First-principles data

compound	space group	system	functional	remark	result
arsenopyrite-type FeAsTe	-	-2% uniaxial strain along [010]	PET-OMat-S (machine-learned potential)	-	E_strained − E_unstrained 4.985 meV atom⁻¹; uniaxial stress (tension positive) -4.535 GPa
Nb	Fddd, No. 70	+1.5% biaxial strain in the (010) plane	DFT-HSE06	doubtful	E_strained − E_unstrained 5.974 meV atom⁻¹
GaIn2AsSb2	P3m1, No. 156	-0.75% biaxial strain in the (0001) plane	DFT-PBEsol	-	E_strained − E_unstrained 1.064 meV atom⁻¹; average in-plane normal stress (+ tensile, − compressive) -0.766 GPa
ordered Ba0.25Ca0.75Ge2	R32, No. 155	-3% uniaxial strain along [0001]	HISS	-	E_strained − E_unstrained 6.712 meV atom⁻¹; uniaxial stress (tension positive) -2.943 GPa
Ag2CO3	P21/m	+0.75% biaxial strain in the (010) plane	DFT-PBEsol	-	E_strained − E_unstrained 0.386 meV atom⁻¹; average in-plane normal stress (+ tensile, − compressive) 0.664 GPa
Cs2HgGeSe4	I-42m	-2.4% uniaxial strain along [110]	DFT-r2SCAN	-	E_strained − E_unstrained 0.996 meV atom⁻¹; uniaxial stress (tension positive) -0.400 GPa
wurtzite CdSe	P63mc	-1.5% uniaxial strain along [11-20]	DFT-PBEsol	-	E_strained − E_unstrained 0.856 meV atom⁻¹; uniaxial stress (tension positive) -0.650 GPa
ZrS2Br2	C2/m, No. 12	+2% biaxial strain in the (001) plane	r²SCAN+D3(BJ)-ATM	-	E_strained − E_unstrained 5.485 meV atom⁻¹; average in-plane normal stress (+ tensile, − compressive) 1.607 GPa
CN	Pnnm, No. 58	-1% uniaxial strain along [010]	optB88-vdW	-	E_strained − E_unstrained 0.961 meV atom⁻¹; uniaxial stress (tension positive) -4.625 GPa
ThCaRb2O4	P2/m, No. 10	+3.6% biaxial strain in the (010) plane	DFT-PBEsol	-	E_strained − E_unstrained 18.99 meV atom⁻¹; average in-plane normal stress (+ tensile, − compressive) 4.418 GPa
2H-ZnS	-	+2.25% uniaxial strain along [1-100], other dimensions held	Stillinger-Weber (force field)	-	E_strained − E_unstrained 3.099 meV atom⁻¹; uniaxial stress (tension positive) 2.171 GPa
2-MnP4	-	-1% biaxial strain in the (010) plane	MACE-MPA-0+D3(BJ) (machine-learned potential)	-	E_strained − E_unstrained 3.455 meV atom⁻¹; average in-plane normal stress (+ tensile, − compressive) -3.985 GPa
Al3In2As2Sb3	R3m, No. 160	-3% biaxial strain in the (0001) plane	DFT-r2SCAN	-	E_strained − E_unstrained 21.31 meV atom⁻¹; average in-plane normal stress (+ tensile, − compressive) -4.081 GPa
Cs3NaMoWO8	P3m1	+1% biaxial strain in the (0001) plane	DFT-r2SCAN	-	E_strained − E_unstrained 0.818 meV atom⁻¹; average in-plane normal stress (+ tensile, − compressive) 0.627 GPa
ordered Sn0.25Si0.75	P-4m2, No. 115	+1.5% uniaxial strain along [100]	DFT-PBEsol	-	E_strained − E_unstrained 1.890 meV atom⁻¹; uniaxial stress (tension positive) 1.790 GPa
Ga2In3P4As	Imm2, No. 44	-1% biaxial strain in the (001) plane	r²SCAN+rVV10	-	E_strained − E_unstrained 1.623 meV atom⁻¹; average in-plane normal stress (+ tensile, − compressive) -1.110 GPa
Ag3PO4	P-3m1, No. 164	-0.5% uniaxial strain along [11-20]	DFT-PBEsol	-	E_strained − E_unstrained 0.072 meV atom⁻¹; uniaxial stress (tension positive) -0.352 GPa
In4Al3P6Sb	Cm	+3% shear strain between [001] and [010]	PET-OMAD-S (machine-learned potential)	-	E_strained − E_unstrained 2.588 meV atom⁻¹; shear stress τ 1.149 GPa
SnPb4SeTe4	C2/m	+1% uniaxial strain along [001]	SG4	-	E_strained − E_unstrained 0.389 meV atom⁻¹; uniaxial stress (tension positive) 0.404 GPa
AlWO4	Cmmm, No. 65	-1% biaxial strain in the (001) plane	PET-OMAD-S (machine-learned potential)	-	E_strained − E_unstrained 3.204 meV atom⁻¹; average in-plane normal stress (+ tensile, − compressive) -5.210 GPa
InCd2KSe4	I-42m, No. 121	+1% biaxial strain in the (001) plane	MS0	doubtful: it relaxed to a cell whose proportions differ from the given one's by over 8%	E_strained − E_unstrained 0.437 meV atom⁻¹; average in-plane normal stress (+ tensile, − compressive) 0.209 GPa
Hg3Zn5S5Se3	P3m1	-1.2% biaxial strain in the (0001) plane	PET-OMAD-S (machine-learned potential)	-	E_strained − E_unstrained 2.199 meV atom⁻¹; average in-plane normal stress (+ tensile, − compressive) -1.314 GPa
SnKH	Ama2, No. 40	-1% biaxial strain in the (001) plane	DFT-r2SCAN	-	E_strained − E_unstrained 0.670 meV atom⁻¹; average in-plane normal stress (+ tensile, − compressive) -0.388 GPa
CsRb2Ir3S6	Cm	+1% biaxial strain in the (001) plane	DFT-PBEsol	-	E_strained − E_unstrained 2.460 meV atom⁻¹; average in-plane normal stress (+ tensile, − compressive) 1.852 GPa
ordered In0.2Ga0.8P	R3m, No. 160	-1% uniaxial strain along [0001]	SG4	-	E_strained − E_unstrained 1.041 meV atom⁻¹; uniaxial stress (tension positive) -1.485 GPa
chalcopyrite AlAgSe2	-	+2% uniaxial strain along [001], other dimensions held	DFT-r2SCAN	-	E_strained − E_unstrained 2.096 meV atom⁻¹; uniaxial stress (tension positive) 1.354 GPa
ZrGeO4	Cmmm, No. 65	+3% biaxial strain in the (001) plane, other dimensions held	MACE-MPA-0 (machine-learned potential)	-	E_strained − E_unstrained 24.38 meV atom⁻¹; average in-plane normal stress (+ tensile, − compressive) 10.40 GPa
Zn2K3RbAs2H2	Pm, No. 6	-3.6% uniaxial strain along [001], other dimensions held	SevenNet-l3i5+D3(BJ) (machine-learned potential)	-	E_strained − E_unstrained 1.395 meV atom⁻¹; uniaxial stress (tension positive) -0.549 GPa
Hg2Tl2RbCsS4	P2, No. 3	+1% biaxial strain in the (001) plane, other dimensions held	DFT-PBEsol	-	E_strained − E_unstrained 0.505 meV atom⁻¹; average in-plane normal stress (+ tensile, − compressive) 0.232 GPa
ZnSc2GeO6	R3, No. 146	+1.8% shear strain between [11-20] and [1-100]	SevenNet-l3i5 (machine-learned potential)	-	E_strained − E_unstrained 0.935 meV atom⁻¹; shear stress τ 1.433 GPa
PbAg2SrS4	I-42m, No. 121	+0.75% uniaxial strain along [100]	PET-MAD-S 1.6 (machine-learned potential)	-	E_strained − E_unstrained 0.334 meV atom⁻¹; uniaxial stress (tension positive) 0.618 GPa
GaBP2	P3m1, No. 156	+2% uniaxial strain along [1-100], other dimensions held	PET-OMAD-S (machine-learned potential)	-	E_strained − E_unstrained 3.452 meV atom⁻¹; uniaxial stress (tension positive) 3.578 GPa